With ωB97M-V//ωB97X-D3(BJ), we obtain for the gas-phase dissociative electron attachment e⁻ + NCl2 → NCl⁻ + Cl (remark: not checked against measurements) a thermochemical threshold energy at 0 K of 1.28 eV. Calculations on the appearance of F⁺ from gaseous SiFBr2 under electron impact (co-products: SiBr2 + 2 e⁻) with B2GP-PLYP-D3(BJ)//ωB97X-D3(BJ) (remark: not checked against measurements) yield a thermochemical threshold energy at 0 K of 22.01 eV. With ωB97M-V//ωB97X-D3(BJ), we obtain for the gas-phase dissociative electron attachment e⁻ + SiH3(nBu) → SiH2(nBu) + H⁻ (remark: not checked against measurements) a thermochemical threshold energy at 0 K of 3.21 eV. With ωB97M-V//ωB97X-D3(BJ), we obtain for the electron-attachment-induced fragmentation of vapor-phase SiOI2 into SiI2⁻ and neutral O (remark: not checked against measurements) a thermochemical threshold energy at 0 K of 3.70 eV. Calculations on the electron-induced heterolytic cleavage SnOI → SnI⁺ + O⁻ in the gas phase with B2GP-PLYP-D3(BJ)//ωB97X-D3(BJ) (remark: not checked against measurements) yield a thermochemical threshold energy at 0 K of 8.80 eV. Calculations on the electron-induced heterolytic cleavage CoF2Cl → CoFCl⁺ + F⁻ in the gas phase with CCSD(T)//ωB97X-D3(BJ) (remark: not checked against measurements) yield a thermochemical threshold energy at 0 K of 10.49 eV. With ωB97M-V//ωB97X-D3(BJ), we obtain for the gas-phase electron-impact dissociative ionization C5F10O + e⁻ → CF3⁺ + CF3CFC(O)CF3 + 2e⁻ (parent molecule: perfluoro(3-methyl-2-butanone)) a thermochemical threshold energy at 0 K of 12.32 eV. With CCSD(T)//ωB97X-D3(BJ), we obtain for the dissociative attachment process e + AlH2(OH) → H⁻ + AlH(OH) in the gas phase (remark: not checked against measurements) a thermochemical threshold energy at 0 K of 2.88 eV. Calculations on the gas-phase dissociative ionization e⁻ + GeH2(SMe2) → GeH2 + Me2S⁺ + 2 e⁻ with B2GP-PLYP-D3(BJ)//ωB97X-D3(BJ) (remark: not checked against measurements) yield a thermochemical threshold energy at 0 K of 9.55 eV. Calculations on the gas-phase dissociative electron attachment e⁻ + GaCl2(StBu) → GaCl(StBu)⁻ + Cl with r2SCAN-D4//ωB97X-D3(BJ) (remark: not checked against measurements) yield a thermochemical threshold energy at 0 K of 1.72 eV. Calculations on the gas-phase dissociative ionization e⁻ + SiH3(nPr) → SiH2(nPr) + H⁺ + 2 e⁻ with PBE0-D3(BJ)//ωB97X-D3(BJ) (remark: not checked against measurements) yield a thermochemical threshold energy at 0 K of 17.36 eV. With r2SCAN-D4//ωB97X-D3(BJ), we obtain for the appearance of H⁺ from gaseous N2H2 under electron impact (co-products: N2H + 2 e⁻) (parent molecule: diazene) a thermochemical threshold energy at 0 K of 16.04 eV. With B2GP-PLYP-D3(BJ)//ωB97X-D3(BJ), we obtain for the gas-phase electron-impact dissociative ionization SiH(NSi2H6) + e⁻ → NSi2H6⁺ (rearranged) + SiH + 2e⁻ (remark: not checked against measurements) a thermochemical threshold energy at 0 K of 10.38 eV. With CCSD(T)//ωB97X-D3(BJ), we obtain for the gas-phase electron–SiHBrI collision process yielding the SiBrI⁺ fragment ion, a neutral H atom and 2 free electrons (remark: not checked against measurements) a thermochemical threshold energy at 0 K of 11.00 eV. With CCSD(T)//ωB97X-D3(BJ), we obtain for the formation of the H⁺/PO2⁻ ion pair in electron collisions with free PO2H molecules (remark: not checked against measurements) a thermochemical threshold energy at 0 K of 13.65 eV. With B2GP-PLYP-D3(BJ)//ωB97X-D3(BJ), we obtain for free-electron attachment to vapor-phase GeCl2(NH3) releasing one chlorine atom and leaving GeCl(NH3)⁻ as a loosely bound adduct of its fragments (remark: not checked against measurements) a thermochemical threshold energy at 0 K of 3.42 eV. With PBE0-D3(BJ)//ωB97X-D3(BJ), we obtain for the gas-phase dissociative electron attachment e⁻ + AlMe(NMe2)2 → AlMe(NMe2)⁻ + NMe2 (remark: not checked against measurements) a thermochemical threshold energy at 0 K of 2.79 eV. Calculations on the electron-attachment-induced fragmentation of vapor-phase SnH3 into SnH2⁻ and neutral H with B2GP-PLYP-D3(BJ)//ωB97X-D3(BJ) (remark: not checked against measurements) yield a thermochemical threshold energy at 0 K of 0.83 eV. With PBE0-D3(BJ)//ωB97X-D3(BJ), we obtain for the gas-phase dissociative ionization e⁻ + TaMeCl2 → TaMeCl⁺ + Cl + 2 e⁻ (remark: not checked against measurements; a ground state's spin is unsure) a thermochemical threshold energy at 0 K of 12.06 eV. Calculations on the electron-attachment-induced fragmentation of vapor-phase CF2Br into CF2⁻ and neutral Br with PBE0-D3(BJ)//ωB97X-D3(BJ) (remark: not checked against measurements) yield a thermochemical threshold energy at 0 K of 1.41 eV. With PBE0-D3(BJ)//ωB97X-D3(BJ), we obtain for the gas-phase dissociative ionization e⁻ + Sn(NMe2)4 → Sn(NMe2)3 + NMe2⁺ + 2 e⁻ (remark: not checked against measurements; a ground state's spin is unsure; the ion is taken intact, though it has a lower isomer) a thermochemical threshold energy at 0 K of 10.85 eV. With ωB97M-V//ωB97X-D3(BJ), we obtain for the gas-phase dissociative ionization e⁻ + Si(OH)(OEt) → Si(OH) + OEt⁺ (rearranged) + 2 e⁻ (remark: not checked against measurements) a thermochemical threshold energy at 0 K of 11.09 eV. With ωB97M-V//ωB97X-D3(BJ), we obtain for the gas-phase ion-pair formation e⁻ + Sc(vinyl)Cl2 → ScCl2⁺ + C2H3⁻ + e⁻ (remark: not checked against measurements) a thermochemical threshold energy at 0 K of 9.98 eV. With PBE0-D3(BJ)//ωB97X-D3(BJ), we obtain for the gas-phase dissociative electron attachment e⁻ + Zr(OiPr)3 → Zr(OiPr)2⁻ + OiPr (remark: not checked against measurements) a thermochemical threshold energy at 0 K of 4.57 eV.